DFT results

[PBEsol ΔSCF on r²SCAN+rVV10 geometries] α-cristobalite SiO2(101) with 4.9 single silanols per nm², O atom (in Cl2HO3Si; bonded to O and Si) of the adsorbed product of the step O-SiHCl2* + O3 → O-SiCl2(OOOH)* (earlier: SiHCl3 binds at O-H and loses Cl as HCl), coverage 0.61 per nm² (remark: its lab check passed, but had no case like this; the product may have lower forms): core-level O 1s binding energy (from the vacuum level of the adsorbate-free surface, calibrated to one measured line) = 538.87 eV, core-level O 1s binding-energy shift (relative to the substrate's own line) = 0.93 eV
[PBEsol ΔSCF on r²SCAN+rVV10 geometries] clean monoclinic HfO₂(001) surface, surface O atom (bonded to 3 Hf; 2.7 Å below the adsorbate-free surface's top heavy atom) beside intact adsorbed Cl2, coverage 0.95 per nm² (remark: its lab check passed, but had no case like this; the surface is metastable, as it has a lower form; partly dissociated, with a bond stretched by over 18%; at best metastable, as a reacted form is lower; a bond of the surface opens): core-level O 1s binding energy (from the vacuum level of the adsorbate-free surface, calibrated to one measured line) = 535.82 eV, core-level O 1s binding-energy shift (relative to the substrate's own line) = -0.36 eV